crystal	case	theory	remark	shortest F–Zn bond length to the surface [angstrom]	largest F(adsorbate)–Zn(surface) bond distance [angstrom]	height h above the top non-H atom of the adsorbate-free slab [angstrom]
fluorinated hexagonal (wurtzite) ZnO(10-10) with a surface F density of 11.9 nm⁻²	F atom (bonded to 3 Zn of the surface) of reacted HF (split into F (on Zn) and H (on O)), adsorption density 0.75 nm⁻²	r2SCAN+rVV10	the surface is metastable, as it has a lower form; other products may be lower	1.98	2.10	-1.5